Computed values

Q: What does r2SCAN give for AgReO4 in I41/a?
A: The electron DOS mass is 1.93 mₑ, the lightest principal electron mass is 1.06 mₑ, the largest principal value of the conduction-band effective mass tensor is 1.97 mₑ, the vertical energy gap from the conduction band edge to the next band up is 0.57 eV, the hole DOS mass is 12.79 mₑ and the minimum eigenvalue of the hole effective-mass tensor is 2.50 mₑ.

Q: What does r2SCAN give for Li6MoN4 in No. 137?
A: The electron DOS mass is 3.19 mₑ, the lightest principal electron mass is 1.82 mₑ, the largest principal value of the conduction-band effective mass tensor is 2.89 mₑ, the vertical energy gap from the conduction band edge to the next band up is 0.43 eV, the hole DOS mass is 2.37 mₑ and the minimum eigenvalue of the hole effective-mass tensor is 1.22 mₑ.

Task: estimate the r2SCAN+rVV10 result for LiSrSb in No. 62.
Answer: electron DOS mass 0.62 mₑ, lightest principal electron mass 0.20 mₑ, largest principal value of the conduction-band effective mass tensor 1.24 mₑ, vertical energy gap from the conduction band edge to the next band up 0.56 eV, hole DOS mass 0.41 mₑ and minimum eigenvalue of the hole effective-mass tensor 0.18 mₑ

Task: estimate the r2SCAN+D4 result for triclinic niobium trisulphide.
Answer: electron DOS mass 1.26 mₑ, smallest vertical gap to the next band up among states near the conduction band edge 0.02 eV, lightest principal electron mass 0.32 mₑ, largest principal value of the conduction-band effective mass tensor 4.31 mₑ, vertical energy gap from the conduction band edge to the next band up 0.20 eV and hole DOS mass 5.75 mₑ

Q: What does r2SCAN give for Ga2AsSeBr in No. 36?
A: The electron DOS mass is 0.22 mₑ, the lightest principal electron mass is 0.18 mₑ, the largest principal value of the conduction-band effective mass tensor is 0.29 mₑ, the vertical energy gap from the conduction band edge to the next band up is 0.25 eV, the hole DOS mass is 1.92 mₑ and the minimum eigenvalue of the hole effective-mass tensor is 0.33 mₑ.

Task: estimate the r2SCAN+rVV10 result for Sr3Sc2O5I2 in Cmcm.
Answer: electron DOS mass 1.48 mₑ, lightest principal electron mass 0.57 mₑ, vertical energy gap from the conduction band edge to the next band up 0.23 eV, hole DOS mass 4.36 mₑ, minimum eigenvalue of the hole effective-mass tensor 0.82 mₑ and energy separation between the highest and second-highest valence bands at the VBM k-point 0.00 eV

Task: estimate the r2SCAN result for SnP2S6 in No. 146.
Answer: electron DOS mass 0.56 mₑ, lightest principal electron mass 0.48 mₑ, largest principal value of the conduction-band effective mass tensor 0.96 mₑ, vertical energy gap from the conduction band edge to the next band up 2.37 eV, hole DOS mass 5.02 mₑ and minimum eigenvalue of the hole effective-mass tensor 0.89 mₑ

Task: estimate the r2SCAN result for KFePdO4 in No. 10.
Answer: electron DOS mass 4.191 mₑ, lightest principal electron mass 1.709 mₑ, vertical energy gap from the conduction band edge to the next band up 0.62 eV, hole DOS mass 1.67 mₑ, minimum eigenvalue of the hole effective-mass tensor 0.757 mₑ and effective hole mass mh* along the direction of largest mass 26.897 mₑ

Q: What does r2SCAN+rVV10 give for NbSe2I2 in No. 12?
A: The electron DOS mass is 2.26 mₑ, the lightest principal electron mass is 0.74 mₑ, the largest principal value of the conduction-band effective mass tensor is 5.44 mₑ, the vertical energy gap from the conduction band edge to the next band up is 0.74 eV, the hole DOS mass is 3.69 mₑ and the minimum eigenvalue of the hole effective-mass tensor is 1.44 mₑ.

Q: What does r2SCAN+rVV10 give for Ruddlesden-Popper distrontium titanate?
A: The electron DOS mass is 1.93 mₑ, the lightest principal electron mass is 0.45 mₑ, the vertical energy gap from the conduction band edge to the next band up is 0.85 eV, the hole DOS mass is 3.57 mₑ, the minimum eigenvalue of the hole effective-mass tensor is 1.01 mₑ and the effective hole mass mh* along the direction of largest mass is 2.64 mₑ.

Task: estimate the r2SCAN+D4 result for WMoSeS3 in P3m1.
Answer: electron DOS mass 1.88 mₑ, smallest vertical gap to the next band up among states near the conduction band edge 0.10 eV, lightest principal electron mass 0.37 mₑ, largest principal value of the conduction-band effective mass tensor 3.06 mₑ, vertical energy gap from the conduction band edge to the next band up 0.14 eV and hole DOS mass 1.07 mₑ

Q: What does r2SCAN give for Li2BeSiTe4 in No. 82?
A: The electron DOS mass is 0.65 mₑ, the lightest principal electron mass is 0.51 mₑ, the largest principal value of the conduction-band effective mass tensor is 0.79 mₑ, the vertical energy gap from the conduction band edge to the next band up is 1.09 eV, the hole DOS mass is 0.51 mₑ and the minimum eigenvalue of the hole effective-mass tensor is 0.43 mₑ.